First-principles data

PaScMnO₆ (P312, #149)
functional: r2SCAN+U
Pa 5f orbital occupancy per atom: 1.4
occupied Pa 5f band centre relative to the VBM: -1.92 eV
O 2p orbital occupancy per atom: 4.8
occupied O 2p band centre relative to the VBM: -2.21 eV